Formula	Space group	Case	Method	CBM depth below vacuum [eV]
LaAgOSe	P4/nmm, No. 129	(100) facet, 4.1 Å thick film	HSE06	2.95
Ba$_4$Bi$_2$S	C2/m, No. 12	(010) facet, 9.6 Å thick film	HISS+SOC	1.92
Y$_2$CBr$_2$	R$\bar{3}$m, No. 166	isolated sheet, layer count 3	r2SCAN+D3(BJ)	4.69
AgZnPS$_4$	I$\bar{4}$, No. 82	(100) facet, 11.3 Å thick film	GAM	3.44